Compound & Symmetry & Method & Average distance from the In site to its 9 nearest neighbors [Å] \\
\hline
Ni3InSn3 & Cm & DFT-PBEsol & 2.880 \\